Task: estimate the r²SCAN result for Y₂Fe₂CP₂ in C2/m (remark: The state that began with all its spins parallel has moments of quite other sizes, and lies 76 meV per spin above this order in r2SCAN, which is far less than in the model. So its spins don't follow the model, and none of these values can be relied on).
Answer: asymptotic Curie temperature -395 K

Task: estimate the r²SCAN result for CaFeO3 in R-3c.
Answer: asymptotic Curie temperature 643 K